We ran r²SCAN on tetragonal PtCd3 in P4/mmm, No. 123 (in the unit cell of PtAu3) and found that its near-Fermi-level density of states (DOS, window half-width ≈ 0.2 eV) is 0.303 states/eV per atom. We ran PET-OMat-S (machine-learned potential) on SrAgZnGe2 in I-4m2 and found that its G_VRH is 29.18 GPa, its E_Hill is 74.55 GPa, its stiffness matrix element C11 is 98.63 GPa, its stiffness matrix element C12 is 25.25 GPa, its stiffness matrix element C13 is 37.86 GPa and its stiffness matrix element C33 is 105.0 GPa. When NbCu in P63/mmc is calculated with PET-MAD-S 1.6 (machine-learned potential) (remark: doubtful: it relaxed to a cell whose proportions differ from the given one's by over 8%), the lowest Γ-point phonon frequency excluding acoustic modes (imaginary reported as negative) is 129.8 cm⁻¹. We ran HSE06 on rhombohedral BaCa2SeO6 in R-3, No. 148 and found that its formation enthalpy is -2.0 eV atom⁻¹. When orthorhombic TaVAu6 in Cmmm, No. 65 is calculated with r²SCAN (remark: without LO-TO splitting), the top zone-centre optical mode is 180 cm⁻¹. When ZrAl3-type Pd3In in I4/mmm, No. 139 (+2% biaxial strain in (100), no Poisson relaxation) is calculated with OFR2, the E(ε) − E(0) is 12.64 meV per atom and the mean in-plane stress (negative in compression) is 6.483 GPa. When orthorhombic MoRh in Cmmm, No. 65 is calculated with PBEsol+DMFT, the largest lasting magnetic moment of any d shell in the paramagnetic regime is 0.102 μ_B, the maximum instantaneous local moment of a d shell is 1.782 μ_B and the quasi-particle mass in units of the bare band mass is 1.147. We ran PBEsol+DMFT on Pt7Ni in Fm-3m (+2% biaxial strain in the (001) plane, other dimensions held) and found that its calculated bandgap is 0.0 eV.